{"formula": "gaseous WCl5(NH2)", "case": "name: amidopentachlorotungsten", "xc": "ωB97X-D3(BJ)", "Hirshfeld atomic charge of W [e]": 0.59, "lowest Cl Hirshfeld atomic charge [e]": -0.14, "Hirshfeld charge of the most positive chlorine atom [e]": -0.09, "net Hirshfeld charge on the amido (NH2) group [e]": 0.03}
{"formula": "ZrReSi (zirconium rhenium silicide)", "sg": "P-62m, #189", "case": "r2SCAN lattice parameters and atomic positions", "xc": "LAK + Boltzmann transport with a constant mean free path", "remark": "the same calculation in r2SCAN missed its lab check; so anisotropic that a polycrystal's value can lie far from the mean", "ordinary Hall effect (OHE) coefficient in a weak a-axis magnetic field at 295 K (negative for electrons) [×10⁻¹⁰ m³/C]": 10.6, "low-field ordinary RH (295 K, H ∥ c) [×10⁻¹⁰ m³/C]": 34.6, "direction-averaged ordinary low-field Hall coefficient RH at 295 K (negative for electrons) [×10⁻¹⁰ m³/C]": 18.6}
{"formula": "self-trapped holes (a peroxide at charge +2) in amorphous In-Zn oxide (In:Zn = 2:1)", "case": "on atoms within a few Å of an O site at the top of the valence band, originally bonded to Zn at 1.88 Å, Zn at 1.90 Å, In at 2.05 Å", "xc": "DFT (r2SCAN)", "remark": "a learned potential made the glass; not checked against measurements, and a related check on crystals missed; one site in one model; the holes would rather be in the valence band", "(2+/0) thermodynamic transition level below the conduction band edge [eV]": 0.89, "(2+/0) thermodynamic transition level above the valence band edge [eV]": -0.07}
{"formula": "gaseous Si3Cl8", "case": "name: octachlorotrisilane", "xc": "ωB97X-D3(BJ)", "minimum bond length d_min(Si–Cl) [Å]": 2.029, "maximum Si–Cl bond length [Å]": 2.039, "Si–Si bond length [Å]": 2.313}